First-principles data

crystal, space group, method, result
orthorhombic CdBeTe2, #33, r²SCAN+rVV10, stiffness coefficient c11 81.5 GPa; stiffness coefficient c12 37.7 GPa; stiffness coefficient c13 26.9 GPa; stiffness coefficient c22 86.0 GPa; stiffness coefficient c23 29.9 GPa; stiffness coefficient c33 101 GPa
monoclinic Zn(N3)2, #14, r²SCAN+rVV10, stiffness coefficient c44 19.8 GPa; stiffness coefficient c55 11.4 GPa; stiffness coefficient c66 8.9 GPa; stiffness coefficient c15 2.8 GPa; stiffness coefficient c25 0.7 GPa; stiffness coefficient c35 5.4 GPa
Ba3Pd2Sn4, C2/m, DFT (r2SCAN), stiffness coefficient c44 22.0 GPa; stiffness coefficient c55 25.2 GPa; stiffness coefficient c66 19.2 GPa; stiffness coefficient c15 -9.7 GPa; stiffness coefficient c25 -15.4 GPa; stiffness coefficient c35 -11.9 GPa
monoclinic Sr2Bi2O2Se3, #12, DFT (r2SCAN), stiffness coefficient c44 18.0 GPa; stiffness coefficient c55 29.4 GPa; stiffness coefficient c66 14.0 GPa; stiffness coefficient c15 3.5 GPa; stiffness coefficient c25 7.1 GPa; stiffness coefficient c35 10.3 GPa
monoclinic V3GaAl, #12, DFT (r2SCAN), stiffness coefficient c44 42.5 GPa; stiffness coefficient c55 80.2 GPa; stiffness coefficient c66 102 GPa; stiffness coefficient c15 8.3 GPa; stiffness coefficient c25 -20.5 GPa; stiffness coefficient c35 -16.5 GPa
V4MnRu, P4/mmm, DFT (r2SCAN), stiffness coefficient c11 324 GPa; stiffness coefficient c12 59.8 GPa; stiffness coefficient c13 64.4 GPa; stiffness coefficient c33 327 GPa; stiffness coefficient c44 90.8 GPa; stiffness coefficient c66 92.9 GPa
orthorhombic TiTaRh, #63, DFT (r2SCAN), stiffness coefficient c11 273 GPa; stiffness coefficient c12 162 GPa; stiffness coefficient c13 177 GPa; stiffness coefficient c22 296 GPa; stiffness coefficient c23 133 GPa; stiffness coefficient c33 319 GPa
tetragonal Ti2CoZn, #123, DFT (r2SCAN), stiffness coefficient c11 208 GPa; stiffness coefficient c12 94.6 GPa; stiffness coefficient c13 112 GPa; stiffness coefficient c33 182 GPa; stiffness coefficient c44 96.5 GPa; stiffness coefficient c66 76.8 GPa
monoclinic Zn2Si2SbAs3, #5, DFT (r2SCAN), stiffness coefficient c46 0.6 GPa
orthorhombic FeCo2Sn3, #51, DFT (r2SCAN), stiffness coefficient c44 49.1 GPa; stiffness coefficient c55 32.7 GPa; stiffness coefficient c66 58.5 GPa
orthorhombic ScIrAl, #62, DFT (r2SCAN), stiffness coefficient c11 190 GPa; stiffness coefficient c12 115 GPa; stiffness coefficient c13 102 GPa; stiffness coefficient c22 195 GPa; stiffness coefficient c23 142 GPa; stiffness coefficient c33 215 GPa
hexagonal SrCa4Al5Sn, #187, DFT (r2SCAN), stiffness coefficient c11 81.7 GPa; stiffness coefficient c12 27.8 GPa; stiffness coefficient c13 21.8 GPa; stiffness coefficient c33 83.9 GPa; stiffness coefficient c44 21.7 GPa
orthorhombic Y6In5Al, #65, DFT (r2SCAN), stiffness coefficient c44 51.7 GPa; stiffness coefficient c55 51.5 GPa; stiffness coefficient c66 7.7 GPa
hexagonal FeNi6Cu, #187, DFT (r2SCAN), stiffness coefficient c11 333 GPa; stiffness coefficient c12 164 GPa; stiffness coefficient c13 118 GPa; stiffness coefficient c33 390 GPa; stiffness coefficient c44 69.1 GPa
monoclinic Eu5Pd2, #15, DFT (r2SCAN), stiffness coefficient c46 -0.9 GPa
AsP2O7, P1, DFT (r2SCAN), stiffness coefficient c11 147 GPa; stiffness coefficient c12 28.7 GPa; stiffness coefficient c13 29.6 GPa; stiffness coefficient c22 92.9 GPa; stiffness coefficient c23 32.1 GPa; stiffness coefficient c33 85.9 GPa
rhombohedral ScZr4S8, #166, DFT (r2SCAN), stiffness coefficient c11 153 GPa; stiffness coefficient c12 35.2 GPa; stiffness coefficient c13 35.9 GPa; stiffness coefficient c33 90.7 GPa; stiffness coefficient c44 39.2 GPa; stiffness coefficient c14 -10.2 GPa
monoclinic CaGa2Cl8, #12, r²SCAN+rVV10, stiffness coefficient c11 21.0 GPa; stiffness coefficient c12 9.3 GPa; stiffness coefficient c13 8.1 GPa; stiffness coefficient c22 9.4 GPa; stiffness coefficient c23 8.3 GPa; stiffness coefficient c33 27.2 GPa
Fe2Co, P-3m1, DFT (r2SCAN), stiffness coefficient c11 360 GPa; stiffness coefficient c12 126 GPa; stiffness coefficient c13 111 GPa; stiffness coefficient c33 357 GPa; stiffness coefficient c44 91.9 GPa; stiffness coefficient c14 -31.1 GPa
Y4Pd3Au, Pmm2, DFT (r2SCAN), stiffness coefficient c11 108 GPa; stiffness coefficient c12 73.8 GPa; stiffness coefficient c13 64.3 GPa; stiffness coefficient c22 124 GPa; stiffness coefficient c23 84.1 GPa; stiffness coefficient c33 134 GPa
tetragonal HfTa4Nb5, #123, DFT (r2SCAN), stiffness coefficient c11 251 GPa; stiffness coefficient c12 130 GPa; stiffness coefficient c13 139 GPa; stiffness coefficient c33 234 GPa; stiffness coefficient c44 39.4 GPa; stiffness coefficient c66 41.5 GPa
tetragonal AgAlGeS4, #82, DFT (r2SCAN), stiffness coefficient c16 -1.4 GPa
BaSrSi4O4N4, P1, DFT (r2SCAN), stiffness coefficient c44 27.0 GPa; stiffness coefficient c55 34.9 GPa; stiffness coefficient c66 82.7 GPa; stiffness coefficient c14 25.1 GPa; stiffness coefficient c15 24.9 GPa; stiffness coefficient c16 -10.7 GPa
DyCo2Si2, I4/mmm, DFT (r2SCAN), stiffness coefficient c11 289 GPa; stiffness coefficient c12 104 GPa; stiffness coefficient c13 102 GPa; stiffness coefficient c33 254 GPa; stiffness coefficient c44 125 GPa; stiffness coefficient c66 134 GPa